Computed values

ordered Zr0.25Ti0.75MoGe (space group Pm, #6); r2SCAN; mean distance from Zr to its 15 nearest neighbours 3.088 Å; mean distance from Ti to its 15 nearest neighbours 3.056 Å